We ran r²SCAN on Nd₂RhSi₃ (P6/mmm) and found that its highest phonon frequency is 434 cm-1, its mean phonon frequency is 202 cm-1, its Debye temperature of the mean phonon frequency is 388 K, its widest phonon gap is 33 cm-1, its zero point energy is 37.6 meV/atom and its isochoric specific heat at 298 K is 0.285 J/(g K).
We ran r²SCAN on LiMnSb (P4/nmm) (calculated at 300 K) and found that its lattice thermal conductivity within one 100 nm grain (a) is 4.7 W/(m K), its lattice thermal conductivity within one 100 nm grain (b) is 4.7 W/(m K) and its lattice thermal conductivity within one 100 nm grain (c) is 2.3 W/(m K).
We ran r²SCAN on NaNb₃O₈ (Ibam) and found that its strongest infrared line is 521 cm-1, its strongest infrared line's intensity is 3627 km/mol, its total infrared intensity is 18537 km/mol and its highest polar longitudinal frequency is 863 cm-1.
We ran r²SCAN on BaFS₂Sc (P4/mmm) and found that its energy above hull is 0.0 meV/atom, its cohesive energy is 5.47 eV/atom and its density is 4.07 g/cm³.